{"formula": "Cr3Fe3Ir2", "sg": "P-6m2, hexagonal", "xc": "RPBE", "near-Fermi-level density of states (DOS, window half-width ≈ 0.2 eV) [states/eV per atom]": 0.998}
{"formula": "NbN", "sg": "P63mc, hexagonal", "xc": "TPSS", "near-Fermi-level density of states (DOS, window half-width ≈ 0.2 eV) [states/eV per atom]": 0.277, "mean Fermi speed [10⁵ m/s]": 3.323}